Task: estimate the PET-OMat-S (machine-learned potential) result for L10 NiFe in P4/mmm, tetragonal.
Answer: energy relative to the CuPt-type phase -56.36 meV atom⁻¹